r²SCAN predicts that Mn3ZnC2 (space group P63/mmc) has an electronic density of states near the Fermi level (within about 0.4 eV) of 0.421 states/eV per atom, a spin polarization around the Fermi energy of -27.53 % and a highest spin moment of any atom of 2.713 μ_B.